α-quartz silica (P3221, #154), Fe at an interstitial site, charge +1, spin 3/2, about C2 symmetry, nucleus: O with 2 Si at 1.65 Å and 1 Fe at 2.11 Å, 2.11 Å from the atom with the most spin, mean of 2 alike | HSE06 | a_iso(¹⁷O) -6.18 MHz | ¹⁷O axial hyperfine parameter b with A∥ = a + 2b -1.19 MHz | ¹⁷O NQCC -5.00 MHz | EFG asymmetry parameter η 0.52 | integrated spin magnetization in the atom's Voronoi volume 0.029 electrons | s contribution to the site's PAW-sphere spin magnetisation 0.002 electrons
monoclinic hafnia, N at an interstitial site complexed with N at an interstitial site, charge +1, spin 1/2, about C1 symmetry, nucleus: O with 1 N at 1.38 Å and 3 Hf at 2.12 to 2.52 Å, 1.38 Å from the atom with the most spin | HSE06 (remark: this charge is never the stable one) | a_iso(¹⁷O) -10.9 MHz | ¹⁷O axial hyperfine parameter b with A∥ = a + 2b -21.8 MHz | ¹⁷O NQCC -12.5 MHz | EFG asymmetry parameter η 0.14 | integrated spin magnetization in the atom's Voronoi volume 0.110 electrons | s contribution to the site's PAW-sphere spin magnetisation 0.002 electrons